Computed values

At the r2SCAN+rVV10 level, the reaction CH3(g) + H* → CH4(g) (abstraction by a radical) at a surface Ga atom on H-covered GaN(0001) surface (0.75 ML H coverage, 1.05 nm² surface cell) shows a C-H distance at the transition state (a bond that the reaction forms) of 1.79 Å, a Ga-H distance at the transition state (a bond that the reaction breaks) of 1.77 Å and a lower bound on the transition state's imaginary frequency of 653 cm-1.
At the r2SCAN+rVV10 level, the reaction CoCp(CO)2 → C7H4CoO2* + H* (by C-H scission; CoCp(CO)2 = dicarbonyl(cyclopentadienyl)cobalt) on pristine W(110) (1.13 nm² surface unit cell) shows a C-H distance at the transition state (a bond that the reaction breaks) of 1.43 Å and a lower bound on the transition state's imaginary frequency of 863 cm-1.